DFT results

compound	theory	remark	d(Mo–O) at the transition state for the bond being cleaved [angstrom]	ν_imag of the transition state (magnitude, slab frozen) [cm-1]	Bader charge on the adsorbate in the transition state (net) [e]	zero-point energy correction to the forward activation energy [eV]
dissociation of adsorbed MoO2I2 into adsorbed MoOI2 and O on Mo(111)	rev-vdW-DF2	it probably has a faster way to split	2.89	97	-2.14	-0.02